Simulation summary

compound & case & method & Au–O(hydroxo) bond length [Å] & Au–O(water) bond distance [Å] \\
\hline
aqueous-phase [Au(OH)(H$_2$O)] & linear geom., spin mult. 1 & B3LYP-D4/C-PCM with no outer waters & 1.995 & 2.100 \\